Calculated properties

AgYF4 (space group Cm, #8) was studied in r2SCAN meta-GGA, where its depth of the self-trapped hole's level equals 3.20 eV and its hole self-trapping energy equals 1.47 eV.

Within r2SCAN+rVV10, bismuth tetrathiophosphate (space group Ibca, #73) is found to have a depth of the self-trapped hole's level of 1.02 eV and a hole self-trapping energy of 0.22 eV.

CdCeF6 (space group R-3, #148) was studied in r2SCAN meta-GGA, where its depth of the self-trapped hole's level equals 3.06 eV, its hole self-trapping energy equals 1.15 eV and its hole hopping barrier equals 0.29 eV.

Within r2SCAN+rVV10, CNS2F5 (space group P-1, #2) is found to have a depth of the self-trapped hole's level of 1.00 eV, a hole self-trapping energy of 0.43 eV and a hole hopping barrier of 0.19 eV.

Within r2SCAN meta-GGA, alpha-Hg2Te2O7 is found to have a depth of the self-trapped hole's level of 0.89 eV and a hole self-trapping energy of 0.35 eV.

La4Bi2O9 (space group P1) was studied in r2SCAN meta-GGA, where its depth of the self-trapped hole's level equals 1.76 eV, its hole self-trapping energy equals 0.76 eV and its depth of the level of a hole self-trapped on O equals 1.76 eV.

Within r2SCAN meta-GGA, orthorhombic MoBi2O6 is found to have a depth of the self-trapped hole's level of 0.91 eV and a hole self-trapping energy of 0.26 eV.

Within r2SCAN meta-GGA, K2Zn(SO4)2·6H2O (space group P21/c) is found to have a depth of the self-trapped hole's level of 3.28 eV and a hole self-trapping energy of 1.37 eV.

Within r2SCAN+rVV10, Ba2SiTe2S2 (space group P21/m) is found to have a depth of the self-trapped hole's level of 0.72 eV and a hole self-trapping energy of 0.05 eV.

Hg2Br3F (space group C2/m) was studied in r2SCAN+rVV10, where its depth of the self-trapped hole's level equals 1.84 eV and its hole self-trapping energy equals 0.57 eV.

Within r2SCAN meta-GGA, TeSeO4 (space group Ima2, #46) is found to have a depth of the self-trapped hole's level of 1.41 eV and a hole self-trapping energy of 0.54 eV.

Ga(OH)2Cl (space group C2/c) was studied in r2SCAN+rVV10, where its depth of the self-trapped hole's level equals 2.77 eV and its hole self-trapping energy equals 1.00 eV.

Sn4HfMg4GeF30 (space group P1, #1) was studied in r2SCAN meta-GGA, where its depth of the self-trapped hole's level equals 3.49 eV and its hole self-trapping energy equals 1.72 eV.

Within r2SCAN meta-GGA, Ag3YSi2O7 (space group P6_3/m, #176) is found to have a depth of the self-trapped hole's level of 2.28 eV and a hole self-trapping energy of 1.20 eV.

Within r2SCAN meta-GGA, KCuCO3 (space group C2/m) is found to have a depth of the self-trapped hole's level of 0.55 eV and a hole self-trapping energy of 0.13 eV.

Ge2NbOF7 (space group P2_1, #4) was studied in r2SCAN+rVV10, where its depth of the self-trapped hole's level equals 2.93 eV and its hole self-trapping energy equals 1.36 eV.